Simulation summary

MoOCl3 adsorbed on Si-terminated Mo5Si3(110); detailed balance with unit sticking on rev-vdW-DF2 (remark: this method missed its lab check on binding energies; a bond is so stretched that an adsorbate may be little more than its pieces); log10 of the thermal desorption rate constant k_des in s⁻¹ at 200 °C -16.0; log10 of the thermal desorption rate constant k_des in s⁻¹ at 300 °C -9.8; log10 of the thermal desorption rate constant k_des in s⁻¹ at 400 °C -5.5
cyclo[CH(SiH3)CHCHCHCH] on Si-terminated tetragonal MoSi2(112); detailed balance with unit sticking on rev-vdW-DF2 (remark: this method missed its lab check on binding energies); log10 of the thermal desorption rate constant k_des in s⁻¹ at 200 °C 0.9; log10 of the thermal desorption rate constant k_des in s⁻¹ at 300 °C 3.9; log10 of the thermal desorption rate constant k_des in s⁻¹ at 400 °C 6.0
SiF3I* on Si-terminated TiSi2(021) (C49 phase, cell with a < c < b); detailed balance with unit sticking on optB88-vdW//rev-vdW-DF2 (remark: the same calculation in rev-vdW-DF2 missed its lab check on binding energies); log10 of the thermal desorption rate constant k_des in s⁻¹ at 200 °C 12.6; log10 of the thermal desorption rate constant k_des in s⁻¹ at 300 °C 13.1; log10 of the thermal desorption rate constant k_des in s⁻¹ at 400 °C 13.4
CH3NCH2 surface species on NiSi(010) with Ni and Si in the outermost layer (axis lengths b < a < c); detailed balance with unit sticking on RPBE//rev-vdW-DF2 (remark: the same calculation in rev-vdW-DF2 missed its lab check on binding energies); log10 of the thermal desorption rate constant k_des in s⁻¹ at 200 °C 3.1; log10 of the thermal desorption rate constant k_des in s⁻¹ at 300 °C 5.7; log10 of the thermal desorption rate constant k_des in s⁻¹ at 400 °C 7.5
AlH(CH3)2 on Al-terminated Al3Ti(110); detailed balance with unit sticking on optB88-vdW//rev-vdW-DF2 (remark: the same calculation in rev-vdW-DF2 missed its lab check on binding energies; some starts fell apart, so it may be short-lived); log10 of the thermal desorption rate constant k_des in s⁻¹ at 200 °C 3.4; log10 of the thermal desorption rate constant k_des in s⁻¹ at 300 °C 5.8; log10 of the thermal desorption rate constant k_des in s⁻¹ at 400 °C 7.6
Cu(hfac)2 adsorbed on Cu(111), hfac: hexafluoroacetylacetonate; detailed balance with unit sticking on rev-vdW-DF2 (remark: this method missed its lab check on binding energies); log10 of the thermal desorption rate constant k_des in s⁻¹ at 200 °C 0.3; log10 of the thermal desorption rate constant k_des in s⁻¹ at 300 °C 3.3; log10 of the thermal desorption rate constant k_des in s⁻¹ at 400 °C 5.3
AlH3(N(CH3)3) on RhAl(110) terminated by both Al and Rh; detailed balance with unit sticking on r2SCAN+rVV10//rev-vdW-DF2 (remark: the same calculation in rev-vdW-DF2 missed its lab check on binding energies); log10 of the thermal desorption rate constant k_des in s⁻¹ at 200 °C -20.8; log10 of the thermal desorption rate constant k_des in s⁻¹ at 300 °C -14.2; log10 of the thermal desorption rate constant k_des in s⁻¹ at 400 °C -9.6
cyclo[CH(CH3)CH2CH2CH2CH2] adsorbed on Ru(0001); detailed balance with unit sticking on optB88-vdW//rev-vdW-DF2 (remark: the same calculation in rev-vdW-DF2 missed its lab check on binding energies); log10 of the thermal desorption rate constant k_des in s⁻¹ at 200 °C 7.6; log10 of the thermal desorption rate constant k_des in s⁻¹ at 300 °C 9.2; log10 of the thermal desorption rate constant k_des in s⁻¹ at 400 °C 10.3
Ru(C6H6)(chd) adsorbed on Al-terminated RuAl(100), chd: 1,3-cyclohexadiene; detailed balance with unit sticking on optB88-vdW//rev-vdW-DF2 (remark: the same calculation in rev-vdW-DF2 missed its lab check on binding energies); log10 of the thermal desorption rate constant k_des in s⁻¹ at 200 °C 9.9; log10 of the thermal desorption rate constant k_des in s⁻¹ at 300 °C 11.1; log10 of the thermal desorption rate constant k_des in s⁻¹ at 400 °C 12.0
AlClF2 adsorbed on Al/Ni-terminated NiAl(110); detailed balance with unit sticking on r2SCAN+rVV10//rev-vdW-DF2 (remark: the same calculation in rev-vdW-DF2 missed its lab check on binding energies); log10 of the thermal desorption rate constant k_des in s⁻¹ at 200 °C -5.3; log10 of the thermal desorption rate constant k_des in s⁻¹ at 300 °C -1.4; log10 of the thermal desorption rate constant k_des in s⁻¹ at 400 °C 1.3
Mo(C6H6)2 adsorbed on the Mo/N-terminated (001) surface of β-Mo2N; detailed balance with unit sticking on optB88-vdW//rev-vdW-DF2 (remark: the same calculation in rev-vdW-DF2 missed its lab check on binding energies); log10 of the thermal desorption rate constant k_des in s⁻¹ at 200 °C -0.6; log10 of the thermal desorption rate constant k_des in s⁻¹ at 300 °C 2.5; log10 of the thermal desorption rate constant k_des in s⁻¹ at 400 °C 4.6
MoOBr3_ads on molybdenum (110); detailed balance with unit sticking on RPBE//rev-vdW-DF2 (remark: the same calculation in rev-vdW-DF2 missed its lab check on binding energies); log10 of the thermal desorption rate constant k_des in s⁻¹ at 200 °C -19.5; log10 of the thermal desorption rate constant k_des in s⁻¹ at 300 °C -12.8; log10 of the thermal desorption rate constant k_des in s⁻¹ at 400 °C -8.1
WOF* on Si-terminated t-WSi2(112); detailed balance with unit sticking on rev-vdW-DF2 (remark: this method missed its lab check on binding energies); log10 of the thermal desorption rate constant k_des in s⁻¹ at 200 °C -43.6; log10 of the thermal desorption rate constant k_des in s⁻¹ at 300 °C -32.8; log10 of the thermal desorption rate constant k_des in s⁻¹ at 400 °C -25.2
CH3CH(CH3)NCHCH3 on Si-terminated CoSi2(111); detailed balance with unit sticking on optB88-vdW//rev-vdW-DF2 (remark: the same calculation in rev-vdW-DF2 missed its lab check on binding energies); log10 of the thermal desorption rate constant k_des in s⁻¹ at 200 °C 6.5; log10 of the thermal desorption rate constant k_des in s⁻¹ at 300 °C 8.7; log10 of the thermal desorption rate constant k_des in s⁻¹ at 400 °C 10.2
SiBr2 adsorbed on Si-terminated Mo3Si(110); detailed balance with unit sticking on RPBE//rev-vdW-DF2 (remark: the same calculation in rev-vdW-DF2 missed its lab check on binding energies; some starts fell apart, so it may be short-lived); log10 of the thermal desorption rate constant k_des in s⁻¹ at 200 °C -0.3; log10 of the thermal desorption rate constant k_des in s⁻¹ at 300 °C 2.7; log10 of the thermal desorption rate constant k_des in s⁻¹ at 400 °C 4.8
CO adsorbed on Ni(111); detailed balance with unit sticking on rev-vdW-DF2 (remark: this method missed its lab check on binding energies); log10 of the thermal desorption rate constant k_des in s⁻¹ at 200 °C -4.7; log10 of the thermal desorption rate constant k_des in s⁻¹ at 300 °C -1.1; log10 of the thermal desorption rate constant k_des in s⁻¹ at 400 °C 1.4
TiCl3 on the N/Ti-terminated (100) surface of TiN; detailed balance with unit sticking on optB88-vdW//rev-vdW-DF2 (remark: the same calculation in rev-vdW-DF2 missed its lab check on binding energies); log10 of the thermal desorption rate constant k_des in s⁻¹ at 200 °C -17.4; log10 of the thermal desorption rate constant k_des in s⁻¹ at 300 °C -11.2; log10 of the thermal desorption rate constant k_des in s⁻¹ at 400 °C -7.0
CH3_ads on tungsten (110); detailed balance with unit sticking on optB88-vdW//rev-vdW-DF2 (remark: the same calculation in rev-vdW-DF2 missed its lab check on binding energies); log10 of the thermal desorption rate constant k_des in s⁻¹ at 200 °C -10.0; log10 of the thermal desorption rate constant k_des in s⁻¹ at 300 °C -5.3; log10 of the thermal desorption rate constant k_des in s⁻¹ at 400 °C -2.1
AlBr(N(CH3)2)2 adsorbed on the mixed Al–Sc termination of Al3Sc(111); detailed balance with unit sticking on optB88-vdW//rev-vdW-DF2 (remark: the same calculation in rev-vdW-DF2 missed its lab check on binding energies); log10 of the thermal desorption rate constant k_des in s⁻¹ at 200 °C -3.5; log10 of the thermal desorption rate constant k_des in s⁻¹ at 300 °C 0.5; log10 of the thermal desorption rate constant k_des in s⁻¹ at 400 °C 3.3
adsorbed acetylacetonato complex Zn(C2H5)(acac) on Ir(111), acac: acetylacetonate; detailed balance with unit sticking on optB88-vdW//rev-vdW-DF2 (remark: the same calculation in rev-vdW-DF2 missed its lab check on binding energies); log10 of the thermal desorption rate constant k_des in s⁻¹ at 200 °C -5.9; log10 of the thermal desorption rate constant k_des in s⁻¹ at 300 °C -1.3; log10 of the thermal desorption rate constant k_des in s⁻¹ at 400 °C 2.0
HCl on Si-terminated NbSi2(10-12); detailed balance with unit sticking on optB88-vdW//rev-vdW-DF2 (remark: the same calculation in rev-vdW-DF2 missed its lab check on binding energies); log10 of the thermal desorption rate constant k_des in s⁻¹ at 200 °C 11.4; log10 of the thermal desorption rate constant k_des in s⁻¹ at 300 °C 11.8; log10 of the thermal desorption rate constant k_des in s⁻¹ at 400 °C 12.0
CF2CCHC(CF2)OH adspecies on the Al termination of CuAl2(001) (theta phase); detailed balance with unit sticking on RPBE//rev-vdW-DF2 (remark: the same calculation in rev-vdW-DF2 missed its lab check on binding energies; some starts fell apart, so it may be short-lived); log10 of the thermal desorption rate constant k_des in s⁻¹ at 200 °C -0.2; log10 of the thermal desorption rate constant k_des in s⁻¹ at 300 °C 3.4; log10 of the thermal desorption rate constant k_des in s⁻¹ at 400 °C 5.9
AlFI2 on the Al/Co-terminated (110) surface of CoAl; detailed balance with unit sticking on RPBE//rev-vdW-DF2 (remark: the same calculation in rev-vdW-DF2 missed its lab check on binding energies; an adsorbate has partly split; some starts fell apart, so it may be short-lived); log10 of the thermal desorption rate constant k_des in s⁻¹ at 200 °C -4.9; log10 of the thermal desorption rate constant k_des in s⁻¹ at 300 °C -1.1; log10 of the thermal desorption rate constant k_des in s⁻¹ at 400 °C 1.6
N2 on Si-terminated NiSi2(111); detailed balance with unit sticking on rev-vdW-DF2 (remark: this method missed its lab check on binding energies); log10 of the thermal desorption rate constant k_des in s⁻¹ at 200 °C 12.4; log10 of the thermal desorption rate constant k_des in s⁻¹ at 300 °C 12.4; log10 of the thermal desorption rate constant k_des in s⁻¹ at 400 °C 12.4